GeBiSbTe₄ (R3m), 2D slab, 2 layers
functional: HSE06
calculated band-gap energy: 0.9 eV
measured: bulk GeBiSbTe4 (trigonal, R-3m): band gap 0.2 eV

KTlTiF₆ (P3m1)
functional: PBE0
calculated band-gap energy: 5.9 eV

platinum disulphide (P-3m1), 2D slab, 1 layer
functional: MACE-MPA-0+D3(BJ) (machine-learned potential)
energy of cleavage: 0.7 J/m2

IrCo₂NiSi₄ (Pm), Fe at the Co position (site 1 of 2), 1 in 8
functional: MACE-MPA-0 (machine-learned potential)
substitution energy E_sub: 0.2 eV

carborundum (I4/mmm), N at the C position, under +2% of biaxial strain in the (001) plane, 1 in 16
functional: PBEsol
unit-cell parameter a: 2.912 angstrom
c-axis lattice parameter: 3.990 angstrom
mean dopant-site bond length (CN = 6): 2.070 angstrom
lattice volume change on a per-atom basis: 0.059 %

cubic trivanadium silicide, Mo at the vanadium position, 1 in 24
functional: PBEsol
substitution energy E_sub: -0.1 eV

HfSSe (P-3m1), neutral S-site vacancy, 24-atom cell
functional: r2SCAN+D3(BJ)
average outward relaxation of the first-neighbor shell around the defect: 0.080 angstrom
maximum atomic displacement in the host lattice: 0.082 angstrom

TiSnSSe₃ (Pm)
functional: LDA (VWN)
DOS within ~0.2 eV of EF: 0.300 states/eV per atom

Mg₃ZnTe₄ (R3m)
functional: PBEsol
unit-cell parameter a: 17.96 angstrom
c-axis lattice parameter: 11.00 angstrom

orthorhombic-I hafnium(IV) oxide(001), 5.0 Å film
functional: HSE06@PBE
E_vac − E_VBM: 8.5 eV

SnSi₂CGe₂(100) (Imm2), 7.7 Å film
functional: PBE
surface energy: 1.0 J/m2

NiZnSe₂ (R-3m)
functional: MACE-MPA-0 (machine-learned potential)
bulk modulus K: 85 GPa

CoCuAl₂ (P4/mmm), Ru at the Co position, 25% Ru
functional: PBE
DOS within ~0.4 eV of EF: 0.383 states/eV per atom
spin polarisation of the electronic states near the Fermi level: -0.86 %
total spin magnetic moment of the cell: 0.757 μB
max. atomic spin moment ms: 0.457 μB

GaAlO3, Sn substituting for Ga in a sheet, 1 in 7
functional: AM05
remark: doubtful: it includes the strain energy of another functional's geometry
substitution energy E_sub: 3.2 eV

WPtPd (Imm2)
functional: MACE-MPA-0 (machine-learned potential)
polycrystalline shear modulus in the Voigt-Reuss-Hill approximation: 131.5 GPa
Young's modulus E in the Hill approximation: 343.6 GPa
νH: 0.307
vL (polycrystal): 5.186 km s⁻¹
polycrystalline transverse sound velocity: 2.738 km s⁻¹
Debye temperature from elastic constants: 367.0 K

WC-type niobium(III) nitride(11-20) (P-6m2), 4.4 Å film
functional: PBE
surface energy: 2.9 J/m2